single Mn atom adsorbed on Re(0001) by r2SCAN+rVV10 → minimum adatom–Re distance in the ground-state adsorption geometry 2.63 Å, adatom height at the lowest-energy site, relative to the outermost atom of the clean surface 2.10 Å, Bader charge at the lowest-energy site 0.52 e, absolute Hirshfeld spin moment of the adatom at its most stable site 4.54 μ_B, ΔE$_{hcp}$-fcc 0.086 eV